Compound	Space group	Functional	Result
LiMnInF6	P42nm	HSE06 hybrid DFT	calculated direct gap Eg^dir 4.23 eV
Cs₂SnI₂Cl₄	I4/mmm	HSE06 hybrid DFT	calculated direct gap Eg^dir 2.18 eV; calculated energy gap including spin-orbit interaction 1.94 eV; calculated min. direct gap (incl. SOC) 1.94 eV